r2SCAN+rVV10 predicts that a-(Al2O3)0.584(Ta2O5)0.186(HfO2)0.23 (remark: a learned potential made the glass) has a harmonic heat capacity at 500 K of 0.548 J g⁻¹ K⁻¹ and a harmonic heat capacity at 600 K of 0.574 J g⁻¹ K⁻¹.